First-principles data

* N on O's site near the interface of SiO2 on the polar faces of GaN, 2.3 Å into the amorphous SiO2 from interface 1, the Ga face, (0001), of GaN against SiO2, at a site bonded to 2 Si: HSE06 (remark: one site in one model; this method missed its lab check) defect transition level above the valence band of GaN for charge +1 → 0, without lattice relaxation after the transition 1.93 eV, lattice relaxation energy following the vertical +1 → 0 transition 1.62 eV, offset ΔQ of the potential energy minima in the configuration coordinate diagram, +1/0 5.0 amu^½ Å
* gallium vacancy in the vicinity of the interface between a pseudomorphic Al0.5Ga0.5N layer and GaN(0001), 1.6 Å into GaN from interface 2, N-polarity (000-1) face of GaN touching Al0.5Ga0.5N, 4 bonds to N: HSE06 (remark: one site in one model; a metastable level; a broken-symmetry spin state; this method missed its lab check) defect transition level above the valence band of GaN for charge +1 → 0, without lattice relaxation after the transition 1.07 eV, lattice relaxation energy following the vertical +1 → 0 transition 0.38 eV, defect transition level above the valence band of GaN for charge 0 → +1, without lattice relaxation after the transition 0.22 eV, lattice relaxation energy following the vertical 0 → +1 transition 0.48 eV, offset ΔQ of the potential energy minima in the configuration coordinate diagram, +1/0 1.8 amu^½ Å
* an N vacancy near the interface of Al2SiO5 on GaN(0001), 6.2 Å into the GaN from interface 2, the N face, (000-1), of GaN against Al2SiO5, at a site bonded to 4 Ga: HSE06 (remark: one site in one model; this method missed its lab check) defect transition level above the valence band of GaN for charge 0 → -1, without lattice relaxation after the transition 3.82 eV, lattice relaxation energy following the vertical 0 → -1 transition 0.77 eV, defect transition level above the valence band of GaN for charge -1 → 0, without lattice relaxation after the transition 2.28 eV, lattice relaxation energy following the vertical -1 → 0 transition 0.78 eV, offset ΔQ of the potential energy minima in the configuration coordinate diagram, 0/-1 3.0 amu^½ Å